Simulation summary

Q: What does r²SCAN+rVV10 give for LiBiTe$_{2}$ [Fd$\bar{3}$m]?
A: The ρ is 6.68 g/cc, the E$_{compound}$ − E$_{competing}$ phases is 6 meV/atom and the atomization energy per atom is 2.90 eV per atom.